Simulation summary

Calculations on In5P2AsSb2 [Cm] with r2SCAN yield a formation energy of -0.29 eV/atom.
With PBEsol+D3, we obtain for a freestanding sheet of trigonal GeSSe [P3m1, trigonal] (1 layer) (remark: doubtful) an electron affinity of 5.87 eV.
With PBEsol, we obtain for the (11-20) facet of rhombohedral CaInAlO4 [R3m, rhombohedral] (5.1 Å film) a surface energy γ of 0.87 J/m2.
With PBEsol, we obtain for a neutral antimony antisite on the arsenic site (SbAs) (next to 1 Ga and 3 In) in rhombohedral InGa6As2Sb5 [R3m, rhombohedral] (42-atom cell) a density of electronic states g(E) within roughly 0.4 eV on either side of the Fermi level of 0.047 states/eV per atom.
With PET-OMat-S (machine-learned potential), we obtain for the (110) facet of cubic Ru2FePb [Fm-3m, cubic] (8.8 Å film) a surface energy γ of 1.37 J/m2.
With MS2, we obtain for the (100) facet of stishovite (SiO2) [P42/mnm, tetragonal] (4.2 Å film) an ionisation energy of 9.14 eV. Experimentally, SiO2 (amorphous) has an ionisation energy of 9.4 eV.
Calculations on a neutral indium antisite on the scandium site (InSc) (site 3 of 3) in orthorhombic Sc6InN7 [Immm, orthorhombic] (28-atom cell, from the pure elements) with PBE yield a ΔE_f of 4.60 eV.
Calculations on a neutral vacant gallium site (VGa) (site 1 of 3) in orthorhombic ordered Ga0.6Al0.4As0.8Sb0.2 [Imm2, orthorhombic] (30-atom cell) with PBE yield a mean radial shift ⟨Δr⟩ of the defect's first neighbours (negative if inward) of -0.158 Å and a largest atomic shift in the host crystal of 0.182 Å.
Calculations on a neutral vacant niobium site (VNb) in hexagonal NbMoSe2Te2 [P-6m2, hexagonal] (24-atom cell, from the pure elements) with rev-vdW-DF2 yield a ΔE_f of 4.29 eV.
With PET-MAD-S 1.6+D3(BJ) (machine-learned potential), we obtain for a freestanding sheet of trigonal BiI3 [P-31m, trigonal] (1 layer) an energy of cleavage of 0.18 J/m2.
Calculations on the (110) facet of tetragonal ordered W0.5Mo0.5Ge0.5Si1.5 [P4mm, tetragonal] (9.1 Å film) with PBE (remark: doubtful: it includes the strain energy of another functional's geometry) yield a surface energy γ of 2.02 J/m2.
Calculations on rhombohedral ordered ZnSe0.2Te0.8 [R3m, rhombohedral] with PBE yield a reciprocal of the direction-averaged inverse hole effective mass of 0.210 m₀.
With PBEsol+D3, we obtain for cubic ordered Cs0.25K0.75NaSe [P-43m, cubic] (remark: doubtful: the cell and its end members may not have kept one structure) an excess enthalpy over a mechanical mixture of F-43m KNaSe and F-43m CsNaSe of 6.784 meV/atom.
With r2SCAN, we obtain for a freestanding sheet of Sr2PbSn3O6 (remark: doubtful: it includes the strain energy of another functional's geometry) a ΔE_mix vs. isostructural 2D PbSnO2 and 2D SrSnO2 of -29.11 meV/atom.
With PBE0@PBE, we obtain for a sheet of WMoO6 [Pm] (1 layer) (remark: doubtful) an electron affinity of 6.76 eV.
Calculations on the (100) facet of tetragonal SrPd2As2 [P4/nmm, tetragonal] (4.4 Å film) with PBEsol yield a work function Φ of 3.97 eV.
With LDA, we obtain for a freestanding sheet of monoclinic ordered InTe0.5Se0.25S0.25 [Pm, monoclinic] (1 layer) an ionisation energy of 5.89 eV.
With PBE+D3(BJ), we obtain for W2Mo2TeS3Se4 [Pm] a calculated energy gap of 0.64 eV.
With PBE, we obtain for the (001) facet of B-phase VO2 (12.3 Å film) a work function Φ of 4.74 eV. When VO2 (P21/c) is measured, the work function is 4.81 eV.
With HSE03, we obtain for the (110) surface of chalcopyrite ZnSiAs2 [I-42d] (4.0 Å film) a calculated minimum direct band gap of 1.647 eV. As measured, bulk ZnSiAs2 (chalcopyrite, I-42d) has a smallest direct gap of 2.12 eV (300 K, A transition, pseudodirect material).
Calculations on the (11-20) facet of hexagonal ordered CaCl1.5Br0.5 [P-6m2, hexagonal] (11.8 Å film) with r2SCAN yield an electron affinity of 1.77 eV.
With PBEsol, we obtain for the (001) surface of ZrSi2 [Fddd] (8.9 Å film) a density of electronic states g(E) within roughly 0.2 eV on either side of the Fermi level of 0.564 states/eV per atom.
Calculations on triclinic ordered Cs0.5K0.5TlO [P-1, triclinic] with r2SCAN yield a lattice parameter a of 7.196 Å, a unit-cell parameter b of 7.408 Å and a lattice parameter c of 7.420 Å.
Calculations on a neutral vacant lithium site (VLi) in cubic LiIn [Pm-3m, cubic] (32-atom cell) with LDA yield a density of electronic states g(E) within roughly 0.4 eV on either side of the Fermi level of 0.312 states/eV per atom.